According to r2SCAN, Pd3Pt5Ag [Imm2, No. 44] has a density of states N(E) averaged over approximately E_F ± 0.4 eV of 1.366 states/eV per atom, a max. Γ phonon freq. (computed cell) of 195.0 cm⁻¹ and an excess enthalpy over a mechanical mixture of I4/mmm Pt8Ag and I4/mmm Pd8Ag of -18.64 meV atom⁻¹.
At the PBEsol level, Ti3AsN2 [P63/mmc] (on the lattice of Ti3AuN2) (remark: doubtful: the average over energy may be far from the value at the Fermi level itself, and can even change the other way) shows a density of states N(E) averaged over approximately E_F ± 0.4 eV of 0.618 states/eV per atom.
According to LDA, ordered Hf0.5Zr0.5Se0.75S0.5Te0.75 [Pm, No. 6] has a density of states N(E) averaged over approximately E_F ± 0.4 eV of 0.237 states/eV per atom.
At the SG4 level, NbVNi4 [Cmmm] shows a density of states N(E) averaged over approximately E_F ± 0.4 eV of 0.749 states/eV per atom.
At the r2SCAN+SOC level, Pt2ZnAl [P4/mmm, No. 123] shows a density of states N(E) averaged over approximately E_F ± 0.4 eV of 0.225 states/eV per atom.
According to r2SCAN, HfMnCu3Zn [R3m] (remark: not the ground state) has a density of states N(E) averaged over approximately E_F ± 0.4 eV of 0.599 states/eV per atom, a spin polarization ratio near the Fermi energy of -38.88 %, a max. Γ phonon freq. (computed cell) of 352.8 cm⁻¹ and a maximum site-projected spin moment of 3.537 Bohr magnetons.
According to r2SCAN, D022 TiAl3 has a density of states N(E) averaged over approximately E_F ± 0.4 eV of 0.426 states/eV per atom and a max. Γ phonon freq. (computed cell) of 364.7 cm⁻¹.
According to PBEsol, BaLaTeS [C2/m, No. 12] has a density of states N(E) averaged over approximately E_F ± 0.4 eV of 0.473 states/eV per atom, an isotropic shear modulus μ (Hill approximation) of 28.24 GPa, a Young's modulus (Voigt–Reuss–Hill average) of 71.81 GPa, a max. Γ phonon freq. (computed cell) of 208.6 cm⁻¹, an excess enthalpy over a mechanical mixture of R-3m BaLaTe2 and R-3m BaLaS2 of 52.47 meV atom⁻¹ and a Hill-averaged Poisson ratio of 0.271.
At the HSE06 level, VTaNbC3 [P-3m1] shows a density of states N(E) averaged over approximately E_F ± 0.4 eV of 0.314 states/eV per atom, an isotropic shear modulus μ (Hill approximation) of 234.3 GPa, a Young's modulus (Voigt–Reuss–Hill average) of 570.1 GPa, a second-order elastic constant C11 of 631.5 GPa, a second-order elastic constant C12 of 180.0 GPa and a second-order elastic constant C13 of 197.7 GPa.
According to r2SCAN, In4SbAs3 [Pm-3m] has a density of states N(E) averaged over approximately E_F ± 0.4 eV of 0.492 states/eV per atom, a max. Γ phonon freq. (computed cell) of 174.8 cm⁻¹ and an excess enthalpy over a mechanical mixture of Fm-3m InAs and Fm-3m InSb of 37.68 meV atom⁻¹.
At the LDA level, BaSrWAlO6 [F-43m] shows a density of states N(E) averaged over approximately E_F ± 0.4 eV of 0.402 states/eV per atom, a max. Γ phonon freq. (computed cell) of 836.1 cm⁻¹ and an excess enthalpy over a mechanical mixture of Fm-3m Ba2WAlO6 and Fm-3m Sr2WAlO6 of 8.598 meV atom⁻¹.
According to rVV10, Ta2NbS6 [Cm] has a density of states N(E) averaged over approximately E_F ± 0.4 eV of 0.681 states/eV per atom, an isotropic shear modulus μ (Hill approximation) of 28.12 GPa, a Young's modulus (Voigt–Reuss–Hill average) of 71.76 GPa, a max. Γ phonon freq. (computed cell) of 381.1 cm⁻¹, an excess enthalpy over a mechanical mixture of R3m TaS2 and R3m NbS2 of -1.083 meV atom⁻¹ and a Hill-averaged Poisson ratio of 0.276.
At the r2SCAN-L level, Mg3Al3Sb3SO2 [Cm, No. 8] (remark: doubtful: the cell's symmetry or starting geometry may have kept it from a lower structure) shows a density of states N(E) averaged over approximately E_F ± 0.4 eV of 0.084 states/eV per atom.
According to PBEsol, PbGeSi [P-1, No. 2] has a density of states N(E) averaged over approximately E_F ± 0.4 eV of 0.157 states/eV per atom and a max. Γ phonon freq. (computed cell) of 405.0 cm⁻¹.
At the r2SCAN level, TiNi3Pt [Cm, No. 8] shows a density of states N(E) averaged over approximately E_F ± 0.4 eV of 1.200 states/eV per atom, a max. Γ phonon freq. (computed cell) of 242.2 cm⁻¹ and an excess enthalpy over a mechanical mixture of I4/m TiNi4 and I4/m TiPt4 of -50.96 meV atom⁻¹.
According to PBEsol, RhCu2Ag2 [C2/m, No. 12] has a density of states N(E) averaged over approximately E_F ± 0.4 eV of 0.653 states/eV per atom, an isotropic shear modulus μ (Hill approximation) of 39.71 GPa, a Young's modulus (Voigt–Reuss–Hill average) of 110.0 GPa, a max. Γ phonon freq. (computed cell) of 213.7 cm⁻¹, an excess enthalpy over a mechanical mixture of I4/m RhCu4 and I4/m RhAg4 of 72.67 meV atom⁻¹ and a Hill-averaged Poisson ratio of 0.385.
According to r2SCAN-L, ordered Ta5Mo0.5W0.5 [P-1, No. 2] has a density of states N(E) averaged over approximately E_F ± 0.4 eV of 1.113 states/eV per atom.
At the r2SCAN level, Ti8Pb3Ge [Imm2, No. 44] shows a density of states N(E) averaged over approximately E_F ± 0.4 eV of 0.890 states/eV per atom and an excess enthalpy over a mechanical mixture of P63/mmc Ti2Ge and P63/mmc Ti2Pb of 15.33 meV atom⁻¹.
At the HSE06 level, SrMg2InSn [Fmm2, No. 42] shows a density of states N(E) averaged over approximately E_F ± 0.4 eV of 0.232 states/eV per atom.
At the r2SCAN+rVV10 level, Ni4Al3Ge [Im-3m] shows a density of states N(E) averaged over approximately E_F ± 0.4 eV of 0.355 states/eV per atom and an excess enthalpy over a mechanical mixture of Pm-3m NiAl and Pm-3m NiGe of -25.51 meV atom⁻¹.
At the HSE06 level, TaRu [Pmmn, No. 59] (lattice fixed to that of MoRu) shows a density of states N(E) averaged over approximately E_F ± 0.4 eV of 0.843 states/eV per atom.
According to PBEsol, In2BiSb3Te2 [P1, No. 1] has a density of states N(E) averaged over approximately E_F ± 0.4 eV of 0.347 states/eV per atom and an excess enthalpy over a mechanical mixture of P-1 InSb2Te and P-1 InBi2Te of -4.759 meV atom⁻¹.
According to r2SCAN, Al5InAs6 [P-31m] (-2% uniaxial strain along [1-100]) has a density of states N(E) averaged over approximately E_F ± 0.4 eV of 0.264 states/eV per atom, an E(ε) − E(0) of 2.470 meV atom⁻¹ and a uniaxial stress σ (positive in tension) of -2.045 GPa.
At the r2SCAN level, ordered In0.25Ga0.25Al0.5Sb [C2/m, No. 12] shows a density of states N(E) averaged over approximately E_F ± 0.4 eV of 0.513 states/eV per atom, an isotropic shear modulus μ (Hill approximation) of 19.11 GPa, a Young's modulus (Voigt–Reuss–Hill average) of 51.86 GPa, a max. Γ phonon freq. (computed cell) of 206.4 cm⁻¹, a Hill-averaged Poisson ratio of 0.357 and a speed of sound (longitudinal, polycrystalline) of 3.758 km s⁻¹.
According to HSE06+D3(BJ), ordered Ti0.8Zr0.2SSe [P3m1, No. 156] has a density of states N(E) averaged over approximately E_F ± 0.4 eV of 0.148 states/eV per atom.
According to MS2, Y2Co3Ge [R-3m, No. 166] has a density of states N(E) averaged over approximately E_F ± 0.4 eV of 0.971 states/eV per atom.
According to WC, Ti3AlN [P4/mbm] (on the lattice of Ti3GaN) has a density of states N(E) averaged over approximately E_F ± 0.4 eV of 0.798 states/eV per atom.
According to r2SCAN, In2CuGa3O6 [C2/m] has a density of states N(E) averaged over approximately E_F ± 0.4 eV of 0.205 states/eV per atom.
According to r2SCAN+rVV10, Sc4HfNbCo6 [I4/mmm] has a density of states N(E) averaged over approximately E_F ± 0.4 eV of 0.417 states/eV per atom, a spin polarization ratio near the Fermi energy of 51.68 % and a maximum site-projected spin moment of 1.250 Bohr magnetons.
According to HSE06, hexagonal PtPb has a density of states N(E) averaged over approximately E_F ± 0.4 eV of 0.385 states/eV per atom and a max. Γ phonon freq. (computed cell) of 169.3 cm⁻¹.
According to r2SCAN, NaSe [P-62m, No. 189] has a density of states N(E) averaged over approximately E_F ± 0.4 eV of 0.360 states/eV per atom.
At the TM level, ordered Zr1.5Ti0.5Pd [Amm2, No. 38] shows a density of states N(E) averaged over approximately E_F ± 0.4 eV of 0.755 states/eV per atom and an excess enthalpy over a mechanical mixture of I4/mmm Zr2Pd and I4/mmm Ti2Pd of 26.14 meV atom⁻¹.